Calculated properties

* rhombohedral Al2CS in #160, (11-20) surface, 5.2-Å-thick slab: PBEsol electron affinity 4.4 eV